Computed values

Crystal & Symmetry & Case & Method & Result \\
\hline
AuCrS2 & R3m & - & revPBE & calculated band gap 0.4 eV \\
VCr3Si4 & R3, No. 146 & ε_biax = +1.6% in the (0001) plane & PW91 & volume 13 Å³/atom \\